At the TASK level, an N vacancy near the Si3N4/polar-Al0.25Ga0.75N interfaces (interface 2 between Al0.25Ga0.75N (N face, (000-1)) and amorphous Si3N4, 5.3 Å into the Si3N4, 3 Si nearest neighbours) (remark: one site in one model; a metastable level in HSE06; includes a wider rearrangement of the stack; not converged with the cell's size; the same calculation in HSE06 missed its lab check) shows a transition level above valence band of Al0.25Ga0.75N (+3/+2) of 1.80 eV. According to TASK, an interface-adjacent H interstitial in the Al2O3/Al0.25Ga0.75N(0001) heterostructure (5.0 Å from interface 1 into the amorphous Al2O3 layer, Ga-polar Al0.25Ga0.75N(0001) in contact with a-Al2O3, +1 charge state bonded to 1 O, -1 charge state bonded to 2 Al) (remark: one site in one model; its depth differs with its charge; the same calculation in HSE06 missed its lab check) has a transition level above valence band of Al0.25Ga0.75N (+1/-1) of 2.59 eV. At the HSE06 hybrid DFT level, a Ga dangling bond (backed by three N) near the interface of SiO2 on the polar faces of Al0.25Ga0.75N (0.5 Å into the Al0.25Ga0.75N from interface 1, the metal face, (0001), of Al0.25Ga0.75N against SiO2) (remark: one site in one model; this method failed its lab check on Si and SiC) shows a transition level above valence band of Al0.25Ga0.75N (+1/0) of 3.16 eV and a transition level above valence band of Al0.25Ga0.75N (0/-1) of 3.67 eV.